Formula	Space group	Case	Functional	Remark	Result
Co2Zn2SnGe	Amm2	-	PBEsol+DMFT	-	largest long-lived d-shell local moment in the paramagnetic state 0.144 μB; largest instantaneous d-electron local moment 1.339 μB; m*/m_band 1.296
ZrMgK2Se3S	Pm, #6	-	GW (G0W0@r2SCAN)	-	calculated band gap 2.3 eV
Sc2Se3	P-31c, #163	neutral interstitial O atom, 40-atom cell, Se-rich	HSE06 hybrid DFT	doubtful: it includes the strain energy of another functional's geometry	formation enthalpy -1.2 eV
Zr6In2N	Fm-3m	(111) surface, 20.6 Å film	HSE06 hybrid DFT	doubtful: it includes the strain energy of another functional's geometry	surface energy 1.7 J/m^2
Ga6P2As3Sb	Pmm2, #25	neutral Sb on the P site, 24-atom cell	HSE06 hybrid DFT	-	calculated max. energy gap near EF 1.157 eV; calculated electronic gap between occupied and empty levels 1.157 eV
SnGa3Ba2	Pmm2, #25	neutral vacancy on the Ba sublattice (next to 10 Ga and 2 Sn), 24-atom cell, from the pure elements	GGA-PBEsol	-	formation enthalpy 3.0 eV
NiF3	R-3, #148	(11-20) slab, 4.8 Å film	r2SCAN meta-GGA	-	valence band maximum below the vacuum level 9.0 eV
CuSr2O2ClI	I4mm, #107	(100) slab, 5.9 Å film	BEEF-vdW	doubtful: it includes the strain energy of another functional's geometry	surface energy 0.8 J/m^2